Calculated properties

[HISS] interstitial O near the interface of SiO2 on the polar faces of 4H-SiC, 0.7 Å into the amorphous SiO2 from interface 1, the Si face, (0001), of 4H-SiC against SiO2, bonded to 1 C + 1 Si at charge +2, bonded to 1 Si at charge -2 (remark: one site in one model; the same calculation in HSE06 missed its lab check): U_eff (q = +1) = -0.05 eV, U_eff (q = 0) = 3.43 eV, U_eff (q = -1) = -0.43 eV